First-principles data

| Formula | Space group | Theory | Remark | Enthalpy of formation [eV/atom] |
|---|---|---|---|---|
| MnAl2Pd9 intermetallic | P-3m1, no. 164 | rVV10 | doubtful: it includes the strain energy of another functional's geometry | -0.42 |